Calculated properties

According to r2SCAN, an In atom (bonded to 5 O and 1 H; to 6 O without the defect; 2.16 Å from the defect) at an O vacancy holding two H (charge +2; as one H on metal and a hydroxyl; the missing O was bonded to 3 In and 1 Zn; nearest metals Zn at 1.7 Å, In at 2.2 Å, In at 2.3 Å, In at 2.5 Å and Zn at 3.0 Å) in amorphous InGaZnO4 (remark: not checked against measurements; a learned potential made the glass; without the cell's charged background, about 0.2 eV higher per unit of positive charge; with the core hole its sign may differ) has an In 1s BE shift (initial state only) vs. mean In BE of the defect-free film of 0.38 eV and an initial-state ΔBE(In 1s) vs. the same atom without the defect of 0.42 eV.